DFT results

When the reaction CH3N* → CH3* + N* on Si-terminated NbSi2(10-12) is calculated with harmonic transition-state theory on rev-vdW-DF2 (remark: this method missed its lab check on barriers; the surface itself rearranges), the log10 of the forward rate constant in s⁻¹ (200 °C) is -4.9, the log10 of the forward rate constant in s⁻¹ (300 °C) is -1.6, the log10 of the forward rate constant in s⁻¹ (400 °C) is 0.7 and the log10 of the backward rate constant in s⁻¹ (300 °C, per site at unit coverages) is -5.4.
We ran harmonic transition-state theory on r²SCAN+rVV10//rev-vdW-DF2 on CH3CHCH(ads) → CH3CCH(ads) + H(ads) on Ni-terminated δ-Ni2Si(100) (axes b < a < c) (remark: the same calculation in rev-vdW-DF2 missed its lab check on barriers) and found that its log10 of the forward rate constant in s⁻¹ (200 °C) is 3.5, its log10 of the forward rate constant in s⁻¹ (300 °C) is 5.2, its log10 of the forward rate constant in s⁻¹ (400 °C) is 6.4 and its log10 of the backward rate constant in s⁻¹ (300 °C, per site at unit coverages) is 6.8.
We ran harmonic transition-state theory on r²SCAN+rVV10//rev-vdW-DF2 on the reaction Ru(C2H5)Cp(CO)2* → RuCp(CO)2* + C2H5* on Ru(0001) precovered with 7.5 NH per nm² (A = 1.59 nm²) (remark: the same calculation in rev-vdW-DF2 missed its lab check on clean surfaces' barriers; may be too fast, as any rise to the separated fragments isn't counted) and found that its log10 of the forward rate constant in s⁻¹ (200 °C) is 3.2, its log10 of the forward rate constant in s⁻¹ (300 °C) is 4.8, its log10 of the forward rate constant in s⁻¹ (400 °C) is 6.0 and its log10 of the reaction probability per collision from the gas (300 °C, if the layer doesn't block it) is 0.0.
When cyclo[C(CH2CH3)CH2CH2CH2CH2]* → cyclo[C(CH2CH3)CH2CH2CH2CH]* + H* on Ir(111) is calculated with harmonic transition-state theory on r²SCAN+rVV10//rev-vdW-DF2 (remark: the same calculation in rev-vdW-DF2 missed its lab check on barriers), the log10 of the forward rate constant in s⁻¹ (200 °C) is 10.9, the log10 of the forward rate constant in s⁻¹ (300 °C) is 11.2, the log10 of the forward rate constant in s⁻¹ (400 °C) is 11.5 and the log10 of the backward rate constant in s⁻¹ (300 °C, per site at unit coverages) is 5.4.
When the reaction Ru(acac)3* → Ru(CH3C(O)CC(CH3)O)(acac)2* + H* on Al-terminated RuAl(100) (acac: acetylacetonate) is calculated with harmonic transition-state theory on optB88-vdW//rev-vdW-DF2 (remark: the same calculation in rev-vdW-DF2 missed its lab check on barriers; a much lower path may exist), the log10 of the forward rate constant in s⁻¹ (200 °C) is -8.3, the log10 of the forward rate constant in s⁻¹ (300 °C) is -4.9, the log10 of the forward rate constant in s⁻¹ (400 °C) is -2.5 and the log10 of the reaction probability per collision from the gas (300 °C) is 0.0.
We ran harmonic transition-state theory on r²SCAN+rVV10//rev-vdW-DF2 on the decomposition of surface-bound CH3NHCCH2 to surface-bound CH2CNHCH2 and hydrogen adatom on Ni(111) (remark: the same calculation in rev-vdW-DF2 missed its lab check on barriers) and found that its log10 of the forward rate constant in s⁻¹ (200 °C) is 5.3, its log10 of the forward rate constant in s⁻¹ (300 °C) is 6.6, its log10 of the forward rate constant in s⁻¹ (400 °C) is 7.5 and its log10 of the backward rate constant in s⁻¹ (300 °C, per site at unit coverages) is 6.3.
When SiF3CH3* → SiF2CH3* + F* on the Si-terminated NiSi2(111) surface is calculated with harmonic transition-state theory on RPBE//rev-vdW-DF2 (remark: the reactant is unbound in this method, so this means little), the log10 of the forward rate constant in s⁻¹ (200 °C) is -3.4, the log10 of the forward rate constant in s⁻¹ (300 °C) is -0.7 and the log10 of the forward rate constant in s⁻¹ (400 °C) is 1.2.
When the elementary step *NH → *H + *N on the Co/Si-terminated (110) surface of CoSi2 is calculated with harmonic transition-state theory on rev-vdW-DF2 (remark: this method missed its lab check on barriers), the log10 of the forward rate constant in s⁻¹ (200 °C) is -3.1, the log10 of the forward rate constant in s⁻¹ (300 °C) is -0.3, the log10 of the forward rate constant in s⁻¹ (400 °C) is 1.7 and the log10 of the backward rate constant in s⁻¹ (300 °C, per site at unit coverages) is 6.8.